Relaxed structures from a DFT study of CH3N(CH3)CH2CH2N adsorbed on Co/Si-terminated CoSi2(110)

They can include metastable forms and reference structures, such as a clean host or a free molecule. Learned potentials proposed many of the starting structures, and made any amorphous part.

A slab (C4Co30H10N2Si60), relaxed in rev-vdW-DF2 with the first 54 atoms held:
106
Lattice="11.3475 0 0 -3.7825 10.6985 0 0 0 25" pbc="T T F"
Co 0 0 6
Si 6.935 0.446 6
Si 9.456 1.337 6
Co 5.043 1.783 6
Si 0.63 2.229 6
Si 3.152 3.12 6
Co -1.261 3.566 6
Si 5.674 4.012 6
Si 8.195 4.904 6
Co 3.783 5.349 6
Si -0.63 5.795 6
Si 1.891 6.687 6
Co -2.522 7.132 6
Si 4.413 7.578 6
Si 6.935 8.47 6
Co 2.522 8.915 6
Si -1.891 9.361 6
Si 0.63 10.253 6
Si 1.261 0.446 7.891
Co 8.195 0.892 7.891
Si 3.783 1.337 7.891
Si 6.304 2.229 7.891
Co 1.891 2.675 7.891
Si 8.826 3.12 7.891
Si 0 4.012 7.891
Co 6.935 4.458 7.891
Si 2.522 4.904 7.891
Si 5.043 5.795 7.891
Co 0.63 6.241 7.891
Si 7.565 6.687 7.891
Si -1.261 7.578 7.891
Co 5.674 8.024 7.891
Si 1.261 8.47 7.891
Si 3.782 9.361 7.891
Co -0.63 9.807 7.891
Si 6.304 10.253 7.891
Co 0 0 9.783
Si 6.935 0.446 9.783
Si 9.456 1.337 9.783
Co 5.043 1.783 9.783
Si 0.63 2.229 9.783
Si 3.152 3.12 9.783
Co -1.261 3.566 9.783
Si 5.674 4.012 9.783
Si 8.195 4.904 9.783
Co 3.783 5.349 9.783
Si -0.63 5.795 9.783
Si 1.891 6.687 9.783
Co -2.522 7.132 9.783
Si 4.413 7.578 9.783
Si 6.935 8.47 9.783
Co 2.522 8.915 9.783
Si -1.891 9.361 9.783
Si 0.63 10.253 9.783
Co 8.197 0.877 11.64
Co 6.941 4.461 11.647
Co 0.597 6.263 11.63
Co 5.69 8.011 11.613
Co -0.635 9.788 11.639
Si 1.256 0.438 11.689
Si 3.787 1.326 11.677
Si 6.305 2.233 11.703
Co 1.904 2.673 11.652
Si 8.829 3.104 11.687
Si 0.01 4.022 11.663
Si 2.502 4.917 11.672
Si 5.031 5.796 11.709
Si 1.276 8.476 11.696
Si 3.783 9.342 11.7
Si 6.316 10.249 11.693
Si 7.6 6.697 11.771
Si -1.324 7.565 11.772
Si 6.928 0.452 13.524
Si 9.479 1.351 13.523
Co 5.006 1.761 13.537
Si 0.628 2.202 13.522
Co -1.205 3.583 13.515
Si 8.212 4.883 13.509
Co 3.704 5.372 13.54
Si 1.831 6.695 13.549
Si 4.445 7.593 13.549
Si 6.865 8.468 13.524
Si -1.85 9.386 13.535
Si 0.629 10.235 13.545
Si 3.166 3.139 13.563
Si 5.667 4.052 13.552
Si -0.604 5.811 13.55
Co 2.526 8.904 13.571
Co -3.771 10.671 13.562
Co -2.525 7.158 13.786
N 6.936 4.557 14.668
H 6.412 6.944 15.933
N 8.513 6.889 16.014
C 6.926 4.853 16.088
H -1.706 5.084 16.193
H 7.772 8.872 16.228
C 7.185 6.324 16.413
H -1.803 8.71 16.365
H 5.93 4.616 16.502
H -0.79 6.585 16.452
H 7.646 4.203 16.619
C -1.752 6.089 16.633
C -2.763 8.244 16.619
H 7.089 6.441 17.511
H -1.921 6.003 17.724
H -2.858 8.17 17.719

A slab (C4Co30H10N2Si60), relaxed in rev-vdW-DF2 with the first 54 atoms held:
106
Lattice="11.3475 0 0 -3.7825 10.6985 0 0 0 25" pbc="T T F"
Co 0 0 6
Si 6.935 0.446 6
Si 9.456 1.337 6
Co 5.043 1.783 6
Si 0.63 2.229 6
Si 3.152 3.12 6
Co -1.261 3.566 6
Si 5.674 4.012 6
Si 8.195 4.904 6
Co 3.783 5.349 6
Si -0.63 5.795 6
Si 1.891 6.687 6
Co -2.522 7.132 6
Si 4.413 7.578 6
Si 6.935 8.47 6
Co 2.522 8.915 6
Si -1.891 9.361 6
Si 0.63 10.253 6
Si 1.261 0.446 7.891
Co 8.195 0.892 7.891
Si 3.783 1.337 7.891
Si 6.304 2.229 7.891
Co 1.891 2.675 7.891
Si 8.826 3.12 7.891
Si 0 4.012 7.891
Co 6.935 4.458 7.891
Si 2.522 4.904 7.891
Si 5.043 5.795 7.891
Co 0.63 6.241 7.891
Si 7.565 6.687 7.891
Si -1.261 7.578 7.891
Co 5.674 8.024 7.891
Si 1.261 8.47 7.891
Si 3.782 9.361 7.891
Co -0.63 9.807 7.891
Si 6.304 10.253 7.891
Co 0 0 9.783
Si 6.935 0.446 9.783
Si 9.456 1.337 9.783
Co 5.043 1.783 9.783
Si 0.63 2.229 9.783
Si 3.152 3.12 9.783
Co -1.261 3.566 9.783
Si 5.674 4.012 9.783
Si 8.195 4.904 9.783
Co 3.783 5.349 9.783
Si -0.63 5.795 9.783
Si 1.891 6.687 9.783
Co -2.522 7.132 9.783
Si 4.413 7.578 9.783
Si 6.935 8.47 9.783
Co 2.522 8.915 9.783
Si -1.891 9.361 9.783
Si 0.63 10.253 9.783
Co 8.182 0.904 11.607
Co 1.924 2.654 11.636
Co 6.93 4.456 11.647
Co 5.673 8.041 11.635
Co -0.627 9.82 11.643
Si 1.246 0.438 11.697
Si 8.837 3.119 11.711
Si 0.015 3.998 11.674
Si 2.511 4.895 11.661
Si 5.041 5.817 11.685
Co 0.617 6.242 11.658
Si 7.562 6.682 11.703
Si -1.271 7.585 11.682
Si 1.265 8.479 11.689
Si 3.772 9.364 11.69
Si 6.304 10.273 11.702
Si 3.842 1.344 11.77
Si 6.268 2.215 11.761
Si 7.003 0.453 13.508
Si 0.677 2.217 13.538
Si 3.134 3.122 13.545
Co -1.19 3.541 13.545
Si 5.651 4.019 13.485
Co 3.728 5.34 13.512
Si 1.9 6.721 13.517
Co -2.498 7.146 13.543
Si 4.4 7.575 13.527
Si 6.928 8.459 13.534
Si -1.898 9.372 13.543
Si 0.589 10.216 13.548
Co 11.339 0.01 13.573
Si 9.411 1.321 13.561
Si 8.186 4.849 13.575
Si -0.659 5.772 13.554
Co 2.513 8.946 13.562
Co 5.038 1.747 13.778
N 6.906 4.315 14.671
N 5.215 1.986 16.007
C 6.859 3.984 16.084
H 7.203 1.241 16.208
H 3.126 2.338 16.217
H 4.705 4.023 16.163
H 5.919 0.015 16.316
H 3.606 0.623 16.251
H 7.706 3.324 16.349
C 5.526 3.366 16.5
C 6.195 1.041 16.592
C 3.887 1.632 16.576
H 6.976 4.901 16.693
H 5.494 3.338 17.607
H 6.196 1.135 17.695
H 3.929 1.67 17.681
